First-principles data

At the DFT-r2SCAN level, Ti2GeN [No. 194] shows a volume of 12.7 Å³ per atom.
At the DFT-r2SCAN level, Eu2ZnGe3 [No. 194] shows a bulk modulus of 55 GPa.
At the DFT-r2SCAN level, Mn3Pd5Sn2 [No. 166] shows a formation energy of -0.52 eV per atom.
According to spin-polarised G0W0@r2SCAN, Mg2AlCr3S8 [No. 166] (start: r²SCAN) has a margin from the conduction edge up to the lowest empty d level by G0W0 from r2SCAN of 0.00 eV.